monoclinic At3Br5Hg4 in Cm
functional: r2SCAN+D4
remark: doubtful: it includes the strain energy of another functional's geometry
mixing enthalpy with respect to Cmc21 HgAt2 and Cmc21 HgBr2: 7.241 meV atom⁻¹